Calculated properties

Compound; Symmetry; Case; Method; Remark; Highest optical phonon frequency at Γ [1/cm]
Zr2GeSiS2; P-4m2, no. 115; -0.8% biaxial strain in the (001) plane; GGA-PBEsol; without LO-TO splitting; 336